When La2Pd4AgSi3 (P-4m2) is calculated with r2SCAN meta-GGA, the shear modulus is 28.4 GPa, the Young's modulus E is 79.2 GPa, the Poisson's ratio is 0.39, the calculated density is 7.81 g/cm³, the inverse volume compressibility is 122 GPa and the A_U is 0.94.

When Ni₅GeSb (P4/mmm) is calculated with r2SCAN meta-GGA, the Ni–Ge nearest-neighbor distance is 2.47 Å, the Ni–Ni nearest-neighbor distance is 2.47 Å and the Ni–Sb nearest-neighbor distance is 2.54 Å.